Relaxed structures from a DFT study of Cp adsorbed on Al-terminated D023-ZrAl3(110)

They can include metastable forms and reference structures, such as a clean host or a free molecule. Learned potentials proposed many of the starting structures, and made any amorphous part.

A slab (Al66C5H5Zr18), relaxed in rev-vdW-DF2 with the first 48 atoms held:
94
Lattice="12.1265 0 0 -0.2084 12.1247 0 0 0 25" pbc="T T F"
Al 6.063 0 6
Al 0.993 1.01 6
Al 8.05 2.021 6
Al 2.979 3.031 6
Al 10.036 4.042 6
Al 4.966 5.052 6
Al -0.104 6.062 6
Al 6.952 7.073 6
Al 1.882 8.083 6
Al 8.938 9.094 6
Al 3.869 10.104 6
Al 10.925 11.114 6
Al 3.529 0.505 7.417
Zr 10.662 1.439 7.417
Zr 5.437 2.602 7.417
Al 0.444 3.537 7.417
Al 7.502 4.546 7.417
Zr 2.508 5.481 7.417
Zr 9.41 6.644 7.417
Al 4.416 7.579 7.417
Al 11.474 8.588 7.417
Zr 6.481 9.523 7.417
Zr 1.256 10.685 7.417
Al 8.389 11.62 7.417
Al 6.063 0 8.834
Al 0.993 1.01 8.834
Al 8.05 2.021 8.834
Al 2.979 3.031 8.834
Al 10.036 4.042 8.834
Al 4.966 5.052 8.834
Al -0.104 6.062 8.834
Al 6.952 7.073 8.834
Al 1.882 8.083 8.834
Al 8.938 9.094 8.834
Al 3.869 10.104 8.834
Al 10.925 11.114 8.834
Zr 3.451 0.581 10.25
Al 10.584 1.516 10.25
Al 5.515 2.525 10.25
Zr 0.522 3.46 10.25
Zr 7.423 4.623 10.25
Al 2.43 5.558 10.25
Al 9.488 6.567 10.25
Zr 4.495 7.502 10.25
Zr 11.396 8.665 10.25
Al 6.403 9.599 10.25
Al 1.334 10.608 10.25
Zr 8.467 11.543 10.25
Al 6.06 0.002 11.587
Al 8.049 2.019 11.585
Al 10.032 4.041 11.583
Al -0.104 6.066 11.583
Al 1.884 8.083 11.585
Al 3.866 10.108 11.588
Al 1.001 1.017 11.704
Al 2.973 3.023 11.703
Al 4.981 5.067 11.724
Al 6.939 7.062 11.72
Al 8.95 9.107 11.72
Al 10.91 11.099 11.724
Zr 10.652 1.443 13.043
Zr 5.446 2.598 13.046
Zr 2.504 5.491 13.043
Zr 9.421 6.633 13.046
Zr 1.26 10.677 13.046
Zr 6.468 9.535 13.051
Al 3.444 0.587 13.352
Al 0.557 3.426 13.442
Al 7.444 4.609 13.41
Al 4.476 7.523 13.409
Al 11.411 8.644 13.411
Al 8.445 11.562 13.408
Al 6.056 0.007 14.239
Al 8.053 2.024 14.229
Al 10.054 4.037 14.227
Al -0.099 6.044 14.227
Al 1.879 8.08 14.229
Al 3.861 10.111 14.239
Al 4.983 5.074 14.529
Al 6.941 7.064 14.53
Al 8.947 9.104 14.53
Al 10.902 11.098 14.529
Al 0.96 0.951 14.63
Al 3.039 3.065 14.628
C 1.675 1.281 16.72
C 2.724 2.304 16.719
H 1.88 0.224 16.902
H 3.779 2.074 16.878
C 0.46 1.946 17.068
C 2.094 3.535 17.062
H 11.612 1.467 17.158
C 0.715 3.317 17.226
H 2.599 4.496 17.154
H -0.032 4.085 17.42

A slab (Al66C5H5Zr18), relaxed in rev-vdW-DF2 with the first 48 atoms held:
94
Lattice="12.1265 0 0 -0.2084 12.1247 0 0 0 25" pbc="T T F"
Al 6.063 0 6
Al 0.993 1.01 6
Al 8.05 2.021 6
Al 2.979 3.031 6
Al 10.036 4.042 6
Al 4.966 5.052 6
Al -0.104 6.062 6
Al 6.952 7.073 6
Al 1.882 8.083 6
Al 8.938 9.094 6
Al 3.869 10.104 6
Al 10.925 11.114 6
Al 3.529 0.505 7.417
Zr 10.662 1.439 7.417
Zr 5.437 2.602 7.417
Al 0.444 3.537 7.417
Al 7.502 4.546 7.417
Zr 2.508 5.481 7.417
Zr 9.41 6.644 7.417
Al 4.416 7.579 7.417
Al 11.474 8.588 7.417
Zr 6.481 9.523 7.417
Zr 1.256 10.685 7.417
Al 8.389 11.62 7.417
Al 6.063 0 8.834
Al 0.993 1.01 8.834
Al 8.05 2.021 8.834
Al 2.979 3.031 8.834
Al 10.036 4.042 8.834
Al 4.966 5.052 8.834
Al -0.104 6.062 8.834
Al 6.952 7.073 8.834
Al 1.882 8.083 8.834
Al 8.938 9.094 8.834
Al 3.869 10.104 8.834
Al 10.925 11.114 8.834
Zr 3.451 0.581 10.25
Al 10.584 1.516 10.25
Al 5.515 2.525 10.25
Zr 0.522 3.46 10.25
Zr 7.423 4.623 10.25
Al 2.43 5.558 10.25
Al 9.488 6.567 10.25
Zr 4.495 7.502 10.25
Zr 11.396 8.665 10.25
Al 6.403 9.599 10.25
Al 1.334 10.608 10.25
Zr 8.467 11.543 10.25
Al 8.051 2.026 11.583
Al 10.038 4.042 11.585
Al 12.019 6.065 11.588
Al 1.879 8.086 11.588
Al 3.868 10.102 11.585
Al 5.85 12.123 11.583
Al 1.007 1.025 11.718
Al 2.967 3.02 11.72
Al 4.977 5.065 11.72
Al 6.937 7.059 11.718
Al 8.945 9.099 11.706
Al 10.919 11.108 11.706
Zr 10.66 1.45 13.043
Zr 5.449 2.59 13.044
Zr 2.494 5.495 13.049
Zr 9.411 6.634 13.043
Zr 6.471 9.525 13.044
Zr 1.265 10.684 13.043
Al 3.476 0.566 13.408
Al 0.501 3.488 13.404
Al 7.439 4.598 13.408
Al 4.467 7.523 13.405
Al 11.372 8.688 13.386
Al 8.514 11.498 13.482
Al 8.057 1.998 14.228
Al 10.032 4.04 14.23
Al 12.009 6.077 14.237
Al 1.868 8.096 14.237
Al 3.87 10.108 14.23
Al 5.878 12.118 14.228
Al 1.018 1.041 14.514
Al 2.97 3.025 14.528
Al 4.972 5.062 14.528
Al 6.922 7.048 14.514
Al 8.892 9.026 14.66
Al 10.992 11.162 14.66
H 11.299 8.749 16.712
C 10.527 9.513 16.799
C 9.125 9.279 16.881
C 10.745 10.918 16.879
H 8.686 8.305 17.099
C 8.49 10.556 17.115
H 11.715 11.368 17.099
C 9.461 11.538 17.114
H 9.504 0.485 17.215
H 7.417 10.709 17.217

A slab (Al66C5H5Zr18), relaxed in rev-vdW-DF2 with the first 48 atoms held:
94
Lattice="12.1265 0 0 -0.2084 12.1247 0 0 0 25" pbc="T T F"
Al 6.063 0 6
Al 0.993 1.01 6
Al 8.05 2.021 6
Al 2.979 3.031 6
Al 10.036 4.042 6
Al 4.966 5.052 6
Al -0.104 6.062 6
Al 6.952 7.073 6
Al 1.882 8.083 6
Al 8.938 9.094 6
Al 3.869 10.104 6
Al 10.925 11.114 6
Al 3.529 0.505 7.417
Zr 10.662 1.439 7.417
Zr 5.437 2.602 7.417
Al 0.444 3.537 7.417
Al 7.502 4.546 7.417
Zr 2.508 5.481 7.417
Zr 9.41 6.644 7.417
Al 4.416 7.579 7.417
Al 11.474 8.588 7.417
Zr 6.481 9.523 7.417
Zr 1.256 10.685 7.417
Al 8.389 11.62 7.417
Al 6.063 0 8.834
Al 0.993 1.01 8.834
Al 8.05 2.021 8.834
Al 2.979 3.031 8.834
Al 10.036 4.042 8.834
Al 4.966 5.052 8.834
Al -0.104 6.062 8.834
Al 6.952 7.073 8.834
Al 1.882 8.083 8.834
Al 8.938 9.094 8.834
Al 3.869 10.104 8.834
Al 10.925 11.114 8.834
Zr 3.451 0.581 10.25
Al 10.584 1.516 10.25
Al 5.515 2.525 10.25
Zr 0.522 3.46 10.25
Zr 7.423 4.623 10.25
Al 2.43 5.558 10.25
Al 9.488 6.567 10.25
Zr 4.495 7.502 10.25
Zr 11.396 8.665 10.25
Al 6.403 9.599 10.25
Al 1.334 10.608 10.25
Zr 8.467 11.543 10.25
Al 6.06 0.002 11.587
Al 8.05 2.019 11.585
Al 10.032 4.041 11.583
Al -0.104 6.066 11.583
Al 1.884 8.083 11.585
Al 3.866 10.108 11.588
Al 1.002 1.018 11.704
Al 2.974 3.023 11.702
Al 4.981 5.067 11.723
Al 6.939 7.061 11.72
Al 8.949 9.107 11.72
Al 10.91 11.099 11.723
Zr 10.652 1.443 13.043
Zr 5.446 2.598 13.046
Zr 2.504 5.49 13.044
Zr 9.421 6.632 13.046
Zr 1.26 10.677 13.046
Zr 6.468 9.535 13.051
Al 3.445 0.587 13.351
Al 0.557 3.425 13.444
Al 7.445 4.608 13.409
Al 4.476 7.523 13.409
Al 11.411 8.644 13.412
Al 8.445 11.562 13.407
Al 6.057 0.007 14.239
Al 8.053 2.024 14.229
Al 10.055 4.037 14.228
Al -0.1 6.044 14.227
Al 1.879 8.08 14.229
Al 3.861 10.111 14.24
Al 4.984 5.072 14.528
Al 6.942 7.063 14.53
Al 8.947 9.104 14.53
Al 10.901 11.098 14.529
Al 0.962 0.95 14.633
Al 3.04 3.065 14.626
C 1.648 1.278 16.719
C 2.738 2.259 16.719
H 1.815 0.217 16.919
H 3.787 1.99 16.852
C 0.462 1.994 17.072
C 2.16 3.513 17.059
H 11.595 1.555 17.162
C 0.771 3.35 17.228
H 2.704 4.452 17.156
H 0.058 4.149 17.423

A slab (Al66C5H5Zr18), relaxed in rev-vdW-DF2 with the first 48 atoms held:
94
Lattice="12.1265 0 0 -0.2084 12.1247 0 0 0 25" pbc="T T F"
Al 6.063 0 6
Al 0.993 1.01 6
Al 8.05 2.021 6
Al 2.979 3.031 6
Al 10.036 4.042 6
Al 4.966 5.052 6
Al -0.104 6.062 6
Al 6.952 7.073 6
Al 1.882 8.083 6
Al 8.938 9.094 6
Al 3.869 10.104 6
Al 10.925 11.114 6
Al 3.529 0.505 7.417
Zr 10.662 1.439 7.417
Zr 5.437 2.602 7.417
Al 0.444 3.537 7.417
Al 7.502 4.546 7.417
Zr 2.508 5.481 7.417
Zr 9.41 6.644 7.417
Al 4.416 7.579 7.417
Al 11.474 8.588 7.417
Zr 6.481 9.523 7.417
Zr 1.256 10.685 7.417
Al 8.389 11.62 7.417
Al 6.063 0 8.834
Al 0.993 1.01 8.834
Al 8.05 2.021 8.834
Al 2.979 3.031 8.834
Al 10.036 4.042 8.834
Al 4.966 5.052 8.834
Al -0.104 6.062 8.834
Al 6.952 7.073 8.834
Al 1.882 8.083 8.834
Al 8.938 9.094 8.834
Al 3.869 10.104 8.834
Al 10.925 11.114 8.834
Zr 3.451 0.581 10.25
Al 10.584 1.516 10.25
Al 5.515 2.525 10.25
Zr 0.522 3.46 10.25
Zr 7.423 4.623 10.25
Al 2.43 5.558 10.25
Al 9.488 6.567 10.25
Zr 4.495 7.502 10.25
Zr 11.396 8.665 10.25
Al 6.403 9.599 10.25
Al 1.334 10.608 10.25
Zr 8.467 11.543 10.25
Al 8.051 2.017 11.62
Al 10.04 4.045 11.575
Al -0.104 6.063 11.584
Al 1.881 8.083 11.584
Al 3.865 10.1 11.574
Al 5.858 12.123 11.622
Al 1.007 1.024 11.718
Al 2.974 3.017 11.714
Al 4.979 5.058 11.713
Al 6.939 7.059 11.717
Al 8.949 9.111 11.718
Al 10.908 11.104 11.717
Zr 10.659 1.455 13.038
Zr 5.453 2.586 13.048
Zr 2.501 5.488 13.044
Zr 9.417 6.644 13.047
Zr 6.466 9.524 13.037
Zr 1.256 10.678 13.047
Al 3.487 0.552 13.419
Al 0.513 3.476 13.405
Al 7.452 4.59 13.417
Al 4.478 7.511 13.404
Al 11.4 8.661 13.431
Al 8.4 11.61 13.354
Al 10.053 4.047 14.213
Al -0.105 6.066 14.233
Al 1.878 8.084 14.233
Al 3.863 10.087 14.212
Al 8.053 2.037 14.417
Al 5.845 12.116 14.421
Al 0.998 1.022 14.534
Al 2.976 3.015 14.521
Al 4.982 5.056 14.52
Al 6.94 7.068 14.534
Al 8.924 9.138 14.535
Al 10.883 11.127 14.533
H 8.307 11.892 16.521
C 7.696 0.481 16.605
C 6.31 0.157 16.678
C 7.824 1.893 16.712
C 5.598 1.385 16.932
C 6.508 2.429 16.947
H 8.763 2.412 16.912
H 5.724 11.278 16.881
H 4.519 1.468 17.049
H 6.277 3.484 17.079

A slab (Al66C5H5Zr18), relaxed in rev-vdW-DF2 with the first 48 atoms held:
94
Lattice="12.1265 0 0 -0.2084 12.1247 0 0 0 25" pbc="T T F"
Al 6.063 0 6
Al 0.993 1.01 6
Al 8.05 2.021 6
Al 2.979 3.031 6
Al 10.036 4.042 6
Al 4.966 5.052 6
Al -0.104 6.062 6
Al 6.952 7.073 6
Al 1.882 8.083 6
Al 8.938 9.094 6
Al 3.869 10.104 6
Al 10.925 11.114 6
Al 3.529 0.505 7.417
Zr 10.662 1.439 7.417
Zr 5.437 2.602 7.417
Al 0.444 3.537 7.417
Al 7.502 4.546 7.417
Zr 2.508 5.481 7.417
Zr 9.41 6.644 7.417
Al 4.416 7.579 7.417
Al 11.474 8.588 7.417
Zr 6.481 9.523 7.417
Zr 1.256 10.685 7.417
Al 8.389 11.62 7.417
Al 6.063 0 8.834
Al 0.993 1.01 8.834
Al 8.05 2.021 8.834
Al 2.979 3.031 8.834
Al 10.036 4.042 8.834
Al 4.966 5.052 8.834
Al -0.104 6.062 8.834
Al 6.952 7.073 8.834
Al 1.882 8.083 8.834
Al 8.938 9.094 8.834
Al 3.869 10.104 8.834
Al 10.925 11.114 8.834
Zr 3.451 0.581 10.25
Al 10.584 1.516 10.25
Al 5.515 2.525 10.25
Zr 0.522 3.46 10.25
Zr 7.423 4.623 10.25
Al 2.43 5.558 10.25
Al 9.488 6.567 10.25
Zr 4.495 7.502 10.25
Zr 11.396 8.665 10.25
Al 6.403 9.599 10.25
Al 1.334 10.608 10.25
Zr 8.467 11.543 10.25
Al 6.066 0.008 11.587
Al 8.041 2.018 11.588
Al 10.035 4.042 11.585
Al -0.096 6.065 11.587
Al 1.879 8.075 11.588
Al 3.869 10.103 11.585
Al 0.996 1.014 11.708
Al 2.966 3.018 11.709
Al 4.977 5.064 11.707
Al 6.949 7.069 11.709
Al 8.955 9.11 11.718
Al 10.909 11.098 11.719
Zr 10.633 1.447 13.043
Zr 9.438 6.637 13.042
Zr 6.474 9.55 13.042
Zr 1.264 10.657 13.043
Zr 5.413 2.625 13.079
Zr 2.53 5.459 13.076
Al 3.446 0.566 13.418
Al 0.505 3.456 13.415
Al 7.443 4.626 13.406
Al 4.496 7.523 13.402
Al 11.415 8.646 13.419
Al 8.449 11.562 13.419
Al 6.059 0.017 14.234
Al 8.032 2.027 14.239
Al 10.036 4.042 14.242
Al -0.088 6.058 14.234
Al 1.889 8.065 14.239
Al 3.869 10.105 14.242
Al 0.967 0.984 14.492
Al 6.975 7.096 14.495
Al 8.948 9.104 14.534
Al 10.914 11.104 14.534
Al 2.934 2.988 14.634
Al 5.007 5.099 14.623
H 5.004 2.002 16.942
C 4.544 2.987 16.915
C 3.141 3.257 16.92
C 5.229 4.218 16.887
C 2.972 4.673 16.907
H 2.022 5.203 16.925
C 4.25 5.27 16.881
H 6.308 4.347 16.962
H 4.451 6.337 16.981
H 2.362 2.535 17.165
